Calculated properties

According to r2SCAN + SOC, orthorhombic YScO3 (space group Pnma, #62) has an energy separation of the spin-split valence bands of 0.00 meV, a coefficient α of the SOC-induced valence-band spin splitting of 0.00 eV Å, a spin splitting Δ_CB of 0.00 meV and a coefficient α of the linear-in-k spin splitting in the conduction band of 0.00 eV Å.